hafnium silicate covered by largely disordered BeW, interfacial oxygen 2 nm⁻² | r2SCAN with HSE06 band edges (remark: a learned potential made the glass; doubtful) | p-type SBH 4.452 eV
zirconia covered by largely disordered Cd3Ni, interfacial oxygen 4.5 nm⁻² | r2SCAN with HSE06 band edges (remark: a learned potential made the glass; doubtful) | p-type SBH 3.072 eV